Computed values

Calculations on TaTi3C4 in Pm-3m with PBE (remark: doubtful) yield an energy of mixing from TaC and TiC in the Fm-3m structure of -55.91 meV/atom.